Calculations on a C atom (bonded to 3 H and N; one of 4 alike) of intact adsorbed Mo(NtBu)2(NMe2)2 on hydroxylated (-111) face of monoclinic-phase HfO2 bearing 2.3 terminal and 2.3 bridging OH groups per square nanometer (surface coverage 0.57 nm⁻²) with r²SCAN ΔSCF on r²SCAN+rVV10 geometries (remark: not checked against measurements) yield a C 1s CLS relative to C bonded to 3 H and one N in free bis(tert-butylimido)bis(dimethylamido)molybdenum of -0.88 eV, an initial-state part of the C 1s shift (relative to C bonded to 3 H and N in gaseous Mo(NtBu)2(NMe2)2) of 0.29 eV and a final-state (screening) part of the C 1s shift (relative to C bonded to 3 H and N in gaseous Mo(NtBu)2(NMe2)2) of -1.17 eV.
With PBEsol ΔSCF on r²SCAN+rVV10 geometries, we obtain for a C atom (in C7H9O3Ru; bonded to 3 C and Ru) of the adsorbed product of the step O-Ru(EtCp)* + O3 → O-Ru(EtCpO3)* (earlier: Ru(EtCp)(dmpd) binds at O-H and loses dmpd as Hdmpd; dmpd = 2,4-dimethylpentadienyl) on silanol-terminated SiO2 (α-cristobalite, (101) face) with 4.9 single ≡Si–OH sites per nm² (surface coverage 0.61 nm⁻²) (remark: not checked against measurements; the product may have lower forms) a core-level C 1s binding-energy shift (relative to C bonded to 3 C and Ru in gaseous Ru(EtCp)(dmpd), 1.42, 1.43, 1.50 and 2.23 Å from its heavy neighbours) of 0.00 eV.
Calculations on a C atom (in C2H5Ga; bonded to 2 H, C and Ga) of reacted GaEt3 (split into C2H5Ga (on N) and 2 × C2H5 (on Si)) on clean β-Si3N4(0001) surface (surface coverage 0.67 nm⁻²) with PBEsol ΔSCF on r²SCAN+rVV10 geometries (remark: not checked against measurements; the surface is metastable, as it has a lower form; other products may be lower) yield a C 1s BE shift from C bonded to 2 H, C and Ga in gaseous GaEt3 of 0.07 eV.
Calculations on a C atom (bonded to 4 Si at 1.83 to 2.18 Å; 3.1 Å from the defect's centre; 1.3 Å into the 4H-SiC from the interface at the Si face (0001) of 4H-SiC) at a C vacancy (charge -2; 3.8 Å into the 4H-SiC from the interface at the Si face (0001) of 4H-SiC) in a stack of SiO2 on the polar faces of 4H-SiC with r²SCAN ΔSCF on HSE06 geometries (remark: atoms' shifts narrowly missed their lab check; one small model of the interface) yield a C 1s XPS peak shift toward higher binding energy relative to the mean line inside defect-free 4H-SiC of -1.27 eV.